[r2SCAN+rVV10] ferroelectric orthorhombic Hf₀.₅Zr₀.₅O₂ (space group Pca21) with 1.56% of the anion sites occupied by S, fully relaxed, single Hf₁₆Zr₁₆O₆₃S SQS: mean q_B(Hf) = 2.72 e, mean q_B(Zr) = 2.69 e, mean q_B(O) = -1.35 e, mean q_B(S) = -1.14 e